DFT results

TlMoOI4 (space group C2), two-dimensional crystal, 3-layer | optB86b-vdW+U (remark: not the ground state) | largest local magnetic moment (spin contribution): 1.012 μ_B